## InZnLaCa (110) surface (F-43m), slab thickness = 8.0 Å
PET-OMAD-S (machine-learned potential) results
specific surface energy: 0.66 J m-2

## Bi12Sn3S19Cl2 (Cm), intermediate pair configuration
LAK results
remark: doubtful: it includes the strain energy of another functional's geometry
pairwise interaction energy ΔE_int (positive = repulsive): 0.432 eV

## Cu3Pt3Ti2 (10-10) surface (R32), slab thickness = 6.1 Å
r2SCAN results
electron work function: 4.51 eV

## CuRh6Mg5 (C2/m), Fe substitutional on Rh (next to 2 Cu, 6 Mg and 6 Rh), 1 of 12 replaced
SevenNet-0 (machine-learned potential) results
substitution energy E_sub: 0.89 eV

## FrHO (Cmc21), neutral native O interstitial, 36-atom supercell, referenced to the pure elements
HSE06 results
remark: doubtful: it includes the strain energy of another functional's geometry
formation energy: 2.77 eV

## YbFe2Ge2 (I4/mmm), (100) surface, 5.8 Å film
r2SCAN results
remark: 4f moments left out
total magnetic moment per atom: 0.80 μ_B/atom

## Al5Ru6Ti (010) surface (Cmmm), slab thickness = 19.0 Å
PBEsol results
specific surface energy: 2.50 J m-2

## Zr2HfN (010) surface (Immm), slab thickness = 6.6 Å
PBEsol results
density of electronic states g(E) within roughly 0.2 eV on either side of the Fermi level: 0.768 states/eV per atom

## TaCoBa4O8 (Cmmm), Cs substitutional on Ba (site 2 of 2), 1 of 12 replaced
PBE0 results
remark: doubtful: the run may have ended in a false, metastable or unconverged electronic or spin state
total spin magnetic moment of the cell: 7 Bohr magnetons
maximum local spin moment: 2.247 Bohr magnetons

## L10 IrV (101) surface (P4/mmm), slab thickness = 17.4 Å
PET-OMat-S (machine-learned potential) results
specific surface energy: 2.10 J m-2

## CuPt2Co2 (010) surface (Imm2), slab thickness = 5.4 Å
GAM results
total magnetic moment per atom: 0.94 μ_B/atom

## Au4InSn2 (Pbam)
HSEsol results
remark: doubtful
density of electronic states g(E) within roughly 0.4 eV on either side of the Fermi level: 0.274 states/eV per atom

## Ba2WO5 (Pnma), Cs substituting for Ba (site 1 of 2), 1 in 8
r2SCAN+rVV10 results
total spin magnetic moment of the cell: 1 Bohr magnetons
maximum local spin moment: 0.253 Bohr magnetons

## ordered Zr0.75Ti0.25O2 (100) surface (Cmmm), slab thickness = 10.1 Å
r2SCAN results
specific surface energy: 1.14 J m-2

## ordered Sn0.25Ge0.75Se2 (C2)
PBEsol results
electron band mass: 0.24 m_e

## Bi2NiO6 (001) surface (P42/mnm), slab thickness = 4.9 Å
PBEsol+SOC results
specific surface energy: 1.23 J m-2